First-principles data

Crystal & Space group & Case & Method & Remark & Substitution energy [eV] \\
\hline
AgGaSTe & I212121 & Bi substituting for Te, 1 in 8 & mBEEF & doubtful: it includes the strain energy of another functional's geometry & 1.5 \\
Sc$_2$Pt$_2$Ga & Immm, #71 & Si atom occupying a Ga lattice site (Si$_{Ga}$), site fraction 1/6 & hybrid DFT (HSE06) & - & 0.1 \\
Sc$_3$AuIn$_2$ & P4/mmm, #123 & Sn atom occupying an In lattice site (Sn$_{In}$), site fraction 1/8 & PET-OMat-S (machine-learned potential) & - & -0.2 \\
ilmenite CdSnO3 & R-3 & N substituting for O, 1 in 24 & SevenNet-l3i5 (machine-learned potential) & - & 4.3 \\
Cs3MoO3F3 & R3 & Nb substituting for Mo, 1 in 4 & hybrid DFT (HSE06) & - & 0.0 \\
Nb$_2$MoZn & P4/mmm, #123 & Hf atom occupying a Nb lattice site (Hf$_{Nb}$), site fraction 1/16 & r2SCAN+SOC & doubtful: it includes the strain energy of another functional's geometry & -0.3 \\
Ga$_7$P$_6$As & Cm, #8 & Ge atom occupying a P lattice site (Ge$_{P}$) (site 4 of 6), site fraction 1/12 & DFT (r2SCAN) & - & 1.7 \\
WTi$_2$VC$_4$ & P$\bar{1}$, #2 & Mo atom occupying a W lattice site (Mo$_{W}$), site fraction 1/4 & r2SCAN+rVV10 & doubtful: it includes the strain energy of another functional's geometry & 0.0 \\